First-principles data

Within HSE06 on r2SCAN geometries, an O atom (bonded to 2 In and 2 Zn; 2.63 Å from the defect) at an O vacancy holding two H (charge 0; as two H on metals; the missing O was bonded to 1 In and 2 Ga; nearest metals Ga at 2.0 Å, Ga at 2.0 Å, In at 2.4 Å, Zn at 2.9 Å and Zn at 3.0 Å) in am-InGaZnO4 (remark: such values missed their lab check; a learned potential made the glass) is found to have a ¹⁷O C_Q of 1.86 MHz.